DFT results

Q: What does r²SCAN+rVV10 give for the etch step (*Si)GeF3 + HF(g) → *SiH + GeF4(g) (HF breaking the last Ge-Si back bond; once the site has reacted with 2 HF) on hydrogen-passivated Si₀.₅Ge₀.₅(100)-2×1 surface with a single H bonded to every dimer atom (Ge site, reactant r(Ge-F) = 1.73, 1.75, 1.75 Å and r(Ge-Si) = 2.39 Å, rupture of the 2.39 Å bond, A_cell = 1.22 nm²) (remark: its k-points omit Γ, so the gap may be too wide; may include the relief of strain in an etched pit; one random arrangement of the alloy)?
A: The E_HOMO − E_vac of the slab (after the step, any gaseous product desorbed) is -5.09 eV and the slab LUMO energy vs. vacuum after reaction, with any gas-phase product removed is -3.26 eV.

Task: estimate the r²SCAN+rVV10 result for the reaction O-Si(SiCl3)Cl2* + H2 → O-SiH(SiCl3)Cl* + HCl (co-reactant's ligand exchange; following O-H* + Si2Cl6 → O-Si(SiCl3)Cl2* + HCl; the grafted Si is bonded to one O of the surface; SiCl3 = trichlorosilyl) on α-cristobalite SiO₂(101) at a hydroxyl coverage of 4.9 nm⁻² (one OH per silanol Si) (1.63 nm² supercell).
Answer: energy of the slab's highest occupied state with respect to vacuum prior to reaction -7.78 eV, energy of the slab's lowest unoccupied state relative to the vacuum level before reaction -1.76 eV and change in outward dipole moment per cell from the initial surface to the transition state 0.19 e Å

Task: estimate the r²SCAN+rVV10 result for the reaction Si-H* + Ge(NMe2)4 → Si-Ge(NMe2)3* + HNMe2 (ligand exchange on a hydrogen-ended surface) on Si(100)-(2×1), with one H on each dimer atom (1.18 nm² cell) (remark: its k-points omit Γ, so the gap may be too wide).
Answer: energy of the slab's highest occupied state with respect to vacuum prior to reaction -5.26 eV, energy of the slab's lowest unoccupied state relative to the vacuum level before reaction -3.56 eV, E_HOMO − E_vac of the slab after the reaction step with any gaseous product removed -4.75 eV and energy of the slab's lowest unoccupied state relative to the vacuum level after reaction and removal of any gas-phase product -3.27 eV

Task: estimate the r²SCAN+rVV10 result for the reaction N-H* + N-Ta(NH2)4* → (N)2Ta(NH2)3* + NH3 (condensation; following N-H* + TaCl5 → N-TaCl4* + HCl and then N-TaCl4* + NH3 → N-TaCl3(NH2)* + HCl and then N-TaCl3(NH2)* + NH3 → N-TaCl2(NH2)2* + HCl and then N-TaCl2(NH2)2* + NH3 → N-TaCl(NH2)3* + HCl and then N-TaCl(NH2)3* + NH3 → N-Ta(NH2)4* + HCl; the grafted Ta is bonded to one NH of the surface) on β-phase Si₃N₄(0001) at coverages of 6.0 NH₂ nm⁻² and 6.0 NH nm⁻² (1.50 nm² supercell) (remark: may be largely strain).
Answer: E_HOMO − E_vac of the slab after the reaction step with any gaseous product removed -4.49 eV, energy of the slab's lowest unoccupied state relative to the vacuum level after reaction and removal of any gas-phase product -1.17 eV and change in outward dipole moment per cell from the pre-reaction to the post-reaction surface (any gaseous product removed) -0.10 e Å

Task: estimate the r²SCAN+rVV10 result for the etch step (*Ge)GeCl3 + H2O(g) → *GeH + GeCl3(OH)(g) (H2O breaking the last Ge-Ge back bond) on (111)-oriented germanium in which every top surface atom carries one H atom (1.25 nm² surface cell) (remark: its k-points omit Γ, so the gap may be too wide).
Answer: energy of the highest occupied state of the initial slab, referenced to vacuum -5.34 eV, slab LUMO energy vs. vacuum before the reaction step -3.85 eV and E_HOMO − E_vac of the slab (after the step, any gaseous product desorbed) -4.69 eV

Task: estimate the r²SCAN+rVV10 result for the etch step Cl2(g) → Cl (on 1 O) + Cl (on 2 Ga), with the surface's O-Ga formed (Cl2 breaking its Cl-Cl bond) on unpassivated β-Ga₂O₃ (010) surface (1.37 nm² surface cell) (remark: the surface is metastable, as it has a lower form).
Answer: energy of the highest occupied state of the initial slab, referenced to vacuum -6.44 eV, slab LUMO energy vs. vacuum before the reaction step -4.57 eV and change in outward dipole moment per cell from the initial surface to the transition state -0.14 e Å

Q: What does r²SCAN+rVV10 give for the etch step *GaBr + HBr(g) → *GaBr-Br + H (on 1 N), where Br is shared with Ga (HBr splitting its H-Br bond; once the site has reacted with 1 HBr) on bare GaN(10-10) (0.99 nm² cell)?
A: The energy of the highest occupied state of the initial slab, referenced to vacuum is -6.33 eV and the slab LUMO energy vs. vacuum before the reaction step is -4.34 eV.

Q: What does r²SCAN+rVV10 give for the etch step *YF3 + HF(g) → *YF3-F + H (on 1 O), where F is shared with Y (HF splitting its H-F bond) on fluorinated bixbyite Y₂O₃(111) at 9.3 F/nm² (1.94 nm² surface cell) (remark: one edge is a state of the slab's back; the surface has many forms, and lower ones may exist)?
A: The energy of the highest occupied state of the initial slab, referenced to vacuum is -5.62 eV and the slab LUMO energy vs. vacuum before the reaction step is -2.05 eV.

Q: What does r²SCAN+rVV10 give for the reaction O-H* + InMe3 → O-InMe2* + CH4 (first ligand exchange) on hydroxylated α-Al₂O₃(0001) surface bearing 5.1 terminal OH and 5.1 bridging OH per nm² (1.37 nm² supercell)?
A: The energy of the slab's highest occupied state with respect to vacuum prior to reaction is -7.48 eV, the energy of the slab's lowest unoccupied state relative to the vacuum level before reaction is -1.76 eV and the change in outward dipole moment per cell from the initial surface to the transition state is 0.40 e Å.

Task: estimate the r²SCAN+rVV10 result for the reaction SH* → S* + H* (decomposition of an adsorbed fragment; the group's H moves to a surface P atom that is three or more bonds from its site, and its S atom bonds to a surface Ga atom that is two bonds from its site) at two bonded surface atoms (Ga-SH and P-H) on (110) surface of GaP, otherwise clean (1.25 nm² supercell) (remark: its k-points omit Γ, so the gap may be too wide).
Answer: energy of the slab's highest occupied state with respect to vacuum prior to reaction -5.79 eV and energy of the slab's lowest unoccupied state relative to the vacuum level before reaction -3.90 eV

Q: What does r²SCAN+rVV10 give for the etch step *Al + *NH2 + HF(g) → *Al-F + NH3(g) (HF turning NH2 into NH3; once the site has reacted with 2 HF) on adsorbate-free AlN(101̄0) (0.93 nm² surface cell)?
A: The energy of the highest occupied state of the initial slab, referenced to vacuum is -6.66 eV, the slab LUMO energy vs. vacuum before the reaction step is -3.46 eV, the E_HOMO − E_vac of the slab (after the step, any gaseous product desorbed) is -7.04 eV and the slab LUMO energy vs. vacuum after reaction, with any gas-phase product removed is -3.83 eV.